Computed values

Hf1 Se4 Zr1 (space group P-3m1)
functional: DFT-HSE06
computed band gap: 0.75 eV

B1 N2 Sc1 (space group Aem2)
functional: r2SCAN+rVV10
computed band gap: 0.00 eV

titanium dioxide (TiO2) (space group Pca2_1), in the HfO2 lattice
functional: PBEsol0
computed band gap: 4.06 eV
lab value: unstrained TiO2 (phase not stated): band gap = 3.05 eV (above 800 K)

K2BrI (space group P4/mmm), +4.5% shear strain between [100] and [001]
functional: GW (G₀W₀@PBE)
computed band gap: 5.05 eV

C1 Cd1 Se1 Zr1 (space group P3m1), uniaxial [0001] strain of +1%
functional: DFT-PBE
computed band gap: 0.90 eV

Hg1 Na1 P1 (space group P6_3mc)
functional: HSEsol
computed band gap: 0.00 eV

CdHgZn2S4 (space group P3m1), -2% biaxial strain in the (0001) plane
functional: DFT-HSE06
computed band gap: 1.63 eV

C2 Hf1 N3 Nb4 (space group R3m), biaxial ε∥ = +0.8%, (0001) plane
functional: r2SCAN+rVV10
computed band gap: 0.00 eV

Cr1 Fe1 In1 Zn1 (space group P4mm), in the CrFeZnAl lattice
functional: DFT-PBE
computed band gap: 0.00 eV

O4 Si1 Sn1 (space group Pmn2_1), biaxial ε∥ = +2.4%, (001) plane
functional: HSE06@PBE
computed band gap: 3.17 eV

lithium zinc phosphide (LiZnP) (space group F-43m)
functional: GW (G₀W₀@PBE)
computed band gap: 1.78 eV
lab value: band gap = 2.04 eV (half-Heusler)

In2GaAlN4 (space group Cm), +2% uniaxial strain along [100]
functional: DFT (LDA)
computed band gap: 0.67 eV